Calculated properties

According to ωB97M-V with measured sublimation enthalpies, the reaction Rh(EtCp)(chd)(g) + 57/2 N2O(g) → Rh(s) + 13 CO2(g) + 6 H2(g) + 57/2 N2(g) + 5/2 H2O(g) (chd: 1,3-cyclohexadiene) (remark: this method missed its lab check) has a ΔH(298 K) of reaction of -86.54 eV.

At the ωB97M(2) with measured sublimation enthalpies level, the reaction Mo(CH2CHCH2)Cp(CO)2(g) + 4 N2H4(g) → Mo(s) + 8 HCN(g) + 2 CO(g) + 9 H2(g) (remark: the same calculation in ωB97M-V missed its lab check) shows a ΔH(298 K) of reaction of 6.77 eV.